Crystal & Symmetry & Case & Method & Remark & Result \\
\hline
β-LiAlH4 & - & (001) surface plane, slab thickness = 5.2 Å & DFT-r2SCAN & - & electron affinity 1.85 eV \\
Bi3SbTe2 & C2/c & (010) surface, 13.9 Å film & DFT-r2SCAN & - & density of states within about 0.2 eV of the Fermi energy 0.490 states/eV per atom \\
Ti2Ru3Sb2 & #160 & Pb(Sb) (11-fold site), 1-in-14 replacement & DFT-r2SCAN & - & a-axis lattice constant 4.382 Å; cell parameter along the c axis 21.28 Å; average bond length at the dopant site (11 nearest neighbors) 2.926 Å; change in cell volume per atom 0.373 % \\
NaLiO2 & #194 & - & r2SCAN+D4 & - & formation energy from the elements -1.42 eV atom⁻¹ \\
Ga4Al4N7P & #8 & neutral P(i), 32-atom cell, μi = μi(pure element) & DFT-HSE06 & doubtful: it includes the strain energy of another functional's geometry & formation enthalpy 5.39 eV \\
YAuO2 & #194 & (10-10) surface plane, slab thickness = 9.2 Å & DFT-r2SCAN & - & IP 5.48 eV \\
Ni3AuInBi & P3m1 & - & SevenNet-0 (machine-learned potential) & - & C44 7.96 GPa; Poisson's ratio (Hill) 0.453; longitudinal sound velocity vl (polycrystalline) 3.371 km/s; transverse acoustic velocity vT in polycrystalline form 0.984 km/s; Debye temperature from elastic constants 132.3 K \\
In2Ga6As5Sb3 & #156 & Ge(Sb) (next to 1 Ga and 3 In), 1-in-9 replacement & SG4 & - & calculated occupied-unoccupied gap 0.000 eV \\
PtPd6Au & #123 & Ir(Pt), 1-in-4 replacement & DFT (LDA) & - & density of states within about 0.4 eV of the Fermi energy 1.555 states/eV per atom \\
Sn2Te3 & #62 & atomically thin sheet, 1L & r2SCAN+rVV10 & - & ⟨dNN⟩ 2.935 Å; thickness d from the bottommost to the topmost atom 7.022 Å; a-axis lattice constant 4.217 Å; lattice parameter b 9.673 Å \\
Cu2ZnSiS4 & #31 & Fe(Cu), 1-in-8 replacement & BEEF-vdW & - & total spin moment per cell 2.999 μB; maximum site-projected spin moment 2.594 μB \\
NbPd8 & I4/mmm & (100) surface, 16.5 Å film & DFT-PBEsol & - & surface energy 2.14 J/m^2 \\